Computed values

With r²SCAN+SOC, we obtain for C2H6Zn (space group P21/c) a calculated smallest direct gap of 4.922 eV.
With evGW0@r²SCAN, we obtain for K2CdSnCl6 (space group R3) a calculated smallest direct gap of 4.892 eV.
With r2SCAN, we obtain for CsIrS2 (space group P63/mmc) a calculated smallest direct gap of 1.620 eV.
With LAK, we obtain for HfVS4 (space group C2/m) a magnetic moment of 0.17 μB per atom.